When BaO in P63/mmc, hexagonal is calculated with the study of doping limits (r²SCAN, against HSE06's band edges), the p-type pinning energy relative to the VBM is -0.01 eV and the n-type pinning energy below the CBM is -0.33 eV. We ran the study of doping limits (r²SCAN, against HSE06's band edges) on ZnSmAsO in R-3m, rhombohedral and found that its p-type pinning energy relative to the VBM is -1.07 eV and its n-type pinning energy below the CBM is 0.64 eV. When V4Tm3TlO16 in P-4m2, tetragonal is calculated with the study of doping limits (r²SCAN, against HSE06's band edges), the p-type pinning energy relative to the VBM is 0.95 eV and the n-type pinning energy below the CBM is 0.41 eV. We ran the study of doping limits (r²SCAN+rVV10, against HSE06's band edges) on CsAlTe2 in C2/c and found that its p-type pinning energy relative to the VBM is -0.52 eV and its n-type pinning energy below the CBM is 0.38 eV. When beta-InSe in P63/mmc is calculated with the study of doping limits (r²SCAN+rVV10, against HSE06's band edges), the p-type pinning energy relative to the VBM is -0.22 eV and the n-type pinning energy below the CBM is -0.84 eV. We ran the study of doping limits (r²SCAN, against HSE06's band edges) on olivine-type InLiSiO4 and found that its p-type pinning energy relative to the VBM is 1.81 eV and its n-type pinning energy below the CBM is 0.23 eV. When half-Heusler RuZrTe is calculated with the study of doping limits (r²SCAN+rVV10, against HSE06's band edges), the p-type pinning energy relative to the VBM is 0.02 eV and the n-type pinning energy below the CBM is 0.22 eV. We ran the study of doping limits (r²SCAN+rVV10, against HSE06's band edges) on kyawthuite (BiSbO4) and found that its p-type pinning energy relative to the VBM is 1.06 eV and its n-type pinning energy below the CBM is 0.12 eV.